| Crystal | Symmetry | Method | Smallest vertical gap relative to the band gap Eg, both from DD-r2SCANH [eV] |
|---|---|---|---|
| lead hydroxide chloride | C2/m | DD-r²SCANH with spin-orbit coupling | 0.00 |
| TaBa2TlO6 | R-3 | DD-r²SCANH with spin-orbit coupling | 0.33 |
| ScTlS2 | P63/mmc | DD-r²SCANH with spin-orbit coupling | 1.22 |
| WCa2O5 | P21/c | DD-r²SCANH with spin-orbit coupling | 0.04 |
| TaBiSr2O6 | C2/m | DD-r²SCANH with spin-orbit coupling | 0.17 |
| La2PbS4 | Cc | DD-r²SCANH with spin-orbit coupling | 0.14 |
| molybdenum(VI) oxide | P31c | DD-r²SCANH with spin-orbit coupling | 0.08 |
| zinc dichloride | Pna21 | DD-r²SCANH with spin-orbit coupling | 0.00 |
| lanthanum tantalate | Cmc21 | DD-r²SCANH with spin-orbit coupling | 0.08 |
| ZnCd2TeO6 | P21/c | DD-r²SCANH with spin-orbit coupling | 0.00 |
| Cr2PbRb2O8 | R-3m | DD-r²SCANH with spin-orbit coupling | 0.13 |
| Pb2LiBr5 | I4/mcm | DD-r²SCANH with spin-orbit coupling | 0.00 |
| normal spinel Mg2TiO4 | Fd-3m | DD-r²SCANH | 0.00 |
| alpha-niobyl phosphate | - | DD-r²SCANH with spin-orbit coupling | 0.18 |
| tantala | I41/amd | DD-r²SCANH with spin-orbit coupling | 0.46 |
| ReSi2O15P3 | P-1 | DD-r²SCANH with spin-orbit coupling | 0.02 |
| K2Se3 | Cmc21 | DD-r²SCANH with spin-orbit coupling | 0.10 |
| alpha-lithium nitridoborate | - | DD-r²SCANH | 0.58 |
| Pb2BrCl3 | R3m | DD-r²SCANH with spin-orbit coupling | 0.06 |
| KI2O5F | Cm | DD-r²SCANH with spin-orbit coupling | 0.03 |
| NH4GeI3 | R3m | DD-r²SCANH with spin-orbit coupling | 0.03 |
| TaInO3 | R-3 | DD-r²SCANH with spin-orbit coupling | 0.85 |
| potassium trichloride | C2/m | DD-r²SCANH | 0.04 |
| KNbSe2 | P63/mmc | DD-r²SCANH with spin-orbit coupling | 0.19 |